Simulation summary

r2SCAN run on cubic ScCoPtSn (#216) finished: V/N = 16.6 Å³ per atom
r2SCAN run on monoclinic Ta2NiSi2 (#12) finished: V/N = 14.0 Å³ per atom
r2SCAN run on monoclinic Pt2Cu3Zn (#11) finished: V/N = 13.1 Å³ per atom
r2SCAN run on TlBH4 (Imm2) finished: V/N = 13.0 Å³ per atom
r2SCAN run on tetragonal ordered Hf1.5Zr0.5Au (#99) finished: V/N = 20.5 Å³ per atom
r2SCAN run on hexagonal Ni3Cu4Ge2 (#189) finished: V/N = 11.7 Å³ per atom
r2SCAN+U+rVV10 run on monoclinic Cs3TlFe2Cl8 (#5) finished: V/N = 32.4 Å³ per atom
r2SCAN+U run on Na3Fe(PO4)2 (C2/c) finished: V/N = 11.3 Å³ per atom
r2SCAN+rVV10 run on tetragonal Cs3PdCl7 (#127) finished: V/N = 31.1 Å³ per atom
r2SCAN run on Ni6Ga2N (P4/mmm) finished: V/N = 10.8 Å³ per atom
r2SCAN+rVV10 run on monoclinic gallium telluride (#12) finished: V/N = 32.7 Å³ per atom
r2SCAN+U run on monoclinic strontium ferrate(IV) (#12) finished: V/N = 14.4 Å³ per atom